ordered Hf<sub>0.75</sub>Ti<sub>0.25</sub>N [C2/m], neutral hafnium monovacancy (V<sub>Hf</sub>) (site 3 of 4), 48-atom cell, from the pure elements by r2SCAN meta-GGA → formation energy 2.1 eV
Ca<sub>2</sub>SnO<sub>4</sub>(100) slab [Pbam], 11.5 Å film by SG4 (remark: doubtful: it includes the strain energy of another functional's geometry) → surface energy 1.5 J/m2
MgCu4Zn3 [P4/mmm], Ga substituting for Zn (site 3 of 3), 1 in 12 by vdW-DF-cx → density of states within about 0.4 eV of the Fermi level 0.251 states/eV per atom
HgGaSbTe [R3m] by HSE06 hybrid DFT → calculated band gap 0.2 eV
GeS [R3m], (11-20) surface, 5.6 Å film by DFT (PBEsol) → surface energy 0.4 J/m2
LaNi<sub>3</sub>Zn<sub>2</sub>(110) slab [Cmcm], 12.2 Å film by HSE06 hybrid DFT → work function 3.2 eV
PdZrWSe6, neutral W-on-Se antisite (site 3 of 6) in a sheet, 27-atom cell by DFT (PBEsol) → work function 5.0 eV
ordered Sn<sub>0.5</sub>Ge<sub>0.5</sub>Se<sub>0.125</sub>S<sub>0.125</sub>Te<sub>0.75</sub> [P-1] by HSE06 hybrid DFT → volume 28 Å³/atom